{"formula": "ZrNiGe2", "sg": "Pmn2_1, orthorhombic", "xc": "RPBE", "volume [Å³/atom]": 17.2}
{"formula": "PbSnTe2", "sg": "R-3m", "case": "(11-20) surface, 4.5 Å film", "xc": "DFT (LDA)", "average nearest-neighbor distance ⟨dNN⟩ [Å]": 2.937, "z_max − z_min of the slab's atomic positions [Å]": 2.257, "min. internuclear distance [Å]": 2.915}